r2SCAN+rVV10 run on otherwise H-covered Si(110), band of the antisymmetric Si-H stretch of SiH3 bonded to Si (one mode per cell) at the reacting site before the step SiH3* → SiH* + H2(g) (at two bonded surface atoms (Si-SiH3 and Si-H)), 1.3 nm² cell finished: harmonic wavenumber = 2199 cm-1, anharmonic wavenumber (Morse estimate) = 2122 cm-1, harmonic wavenumber with D in place of H = 1589 cm-1